First-principles data

[r²SCAN+rVV10] amorphous silicon nitride with excess silicon and 13 at.% incorporated H (SiN:H, simulated as Si52N56H16), one Ar atom, at one cell's bottleneck, in a ring of 6 Si and 4 N atoms, centred 1.83 Å from the nearest atom of the undisturbed glass, closest contact Ar to N 2.42 Å, at the transition state (remark: the glass is a bond-switching model): Bader charge of Ar = -0.11 e, largest displacement of an atom of the glass = 0.62 Å, strain energy of the glass = 1.42 eV